Within HSEsol, KLaTi2O6 (Amm2) is found to have a calculated lowest direct bandgap of 3.518 eV.
Al2NP (#115) was studied in PET-OMAD-S (machine-learned potential), where its E_form equals -0.76 eV atom⁻¹.
Within PBE+D3(BJ), a nanosheet of Ge2CO2 (isotropic in-plane strain of +1.5%) is found to have an ionization potential (IP) of 7.51 eV.
Within GFN1-xTB (tight binding), C (R-3m) (-1% biaxial strain in the (0001) plane) (remark: without LO-TO splitting) is found to have a top zone-centre optical mode of 1568 1/cm. As measured, unstrained C (diamond, Fd-3m) has a highest zone-centre phonon of 1332 cm⁻¹ (single crystal, T2g, Raman).
Within PET-OMat-S (machine-learned potential), Ni2PAsS2 (#4) (remark: without LO-TO splitting) is found to have a top zone-centre optical mode of 386 1/cm.
Ga3PAs2 (Cm) (Cm order) was studied in GFN1-xTB (tight binding), where its V/N equals 23.5 Å³/atom.
In2Co3Te2 (#166) (moments aligned ferromagnetically) was studied in BLYP, where its density of states within about 0.4 eV of the Fermi energy equals 0.952 states/eV per atom, its near-EF spin polarization equals -41.59 % and its maximum atom-resolved spin moment equals 0.754 μ_B.
RuAl2 (#225) was studied in PBE, where its K0 equals 125 GPa.
Within PBEsol, Nb2CN (#59) (+1% uniaxial deformation along [001]) is found to have a density of states within about 0.2 eV of the Fermi energy of 0.418 states/eV per atom, an E_strain of 1.177 meV/atom and a uniaxial tensile stress (negative in compression) of 3.824 GPa.
ordered Zr0.5Ti0.5Cl4 (#3) (ε_biax = +1.5% in the (001) plane, all other strains zero) was studied in r2SCAN+D3(BJ) (remark: doubtful), where its average electron effective mass equals 6.03 m_0.
Ni2Pd2SiGe3 (#6) (ε_biax = -3% in the (001) plane) was studied in PBEsol, where its maximum first-shell bond length around germanium equals 2.766 Å and its strain perpendicular to the (001) plane equals 3.851 %.
In4B4As3Sb5 (#25) (+0.75% uniaxial deformation along [100]) was studied in r2SCAN, where its a equals 3.997 Å, its b equals 3.975 Å, its cell parameter along the c axis equals 24.07 Å, its crystallographic density Dx equals 5.801 g/cm^3, its nearest-neighbor distance averaged over all atoms equals 2.397 Å and its minimum distance from Sb to its nearest neighbors equals 2.341 Å.